Computed values

In2STe2 (space group Imm2), (100) surface, 8.7 Å film; rev-vdW-DF2; computed electronic band gap 1.32 eV
Sr3IrC3P2N (space group Pm); CAM-B3LYP; computed electronic band gap 2.80 eV